Simulation summary

compound  space group  theory  energy difference ΔE with respect to the trigonal prismatic 2H phase [meV atom⁻¹]
3R-WSe2  R3m, rhombohedral  DFT-LDA  2.68